Calculated properties

wurtzite zinc(II) oxide, sodium–vacancy defect pair (Na_Zn–V_O), charge 0, spin 1/2, about Cs symmetry, nucleus: O with 4 Zn at 1.93 to 2.01 Å, 4.6 Å from the atom with the most spin by r2SCAN on HSE06 geometries (remark: this charge is never the stable one; in a test radical the isotropic part was over 25% off the all-electron value) => isotropic ¹⁷O hyperfine coupling a -14.1 MHz, axial ¹⁷O hyperfine coupling b (A∥ = a + 2b) -3.82 MHz
amorphous In-Zn oxide (In:Zn = 1:5), Zn atom (bonded to 5 O at 2.00 to 2.17 Å), defect-free, quenched sample 3 by DFT-r2SCAN (remark: such values missed their lab check; a learned potential made the glass) => quadrupole coupling C_Q of ⁶⁷Zn 18.6 MHz, field-gradient asymmetry η 0.67